* CaSnAs2O8 (C2/m), neutral As vacancy, 48-atom cell, from the pure elements: MACE-MPA-0+D3(BJ) (machine-learned potential) defect formation energy 7.69 eV
* Ga7As5Sb2 (P1, no. 1), neutral Ga-on-As antisite defect (GaAs) (site 3 of 5), 28-atom supercell, elemental reference states: GGA-PBEsol (remark: doubtful) defect formation energy 1.49 eV
* K3SiTe3 (C2/m, no. 12), neutral Te vacancy (VTe) (7-fold site), 28-atom supercell, elemental reference states: GGA-PBEsol defect formation energy 1.87 eV
* Ti2MoAl5 (P4/mmm, no. 123), neutral Mo-on-Ti antisite defect (MoTi) (site 2 of 2), 32-atom supercell, elemental reference states: GGA-PBEsol defect formation energy 0.45 eV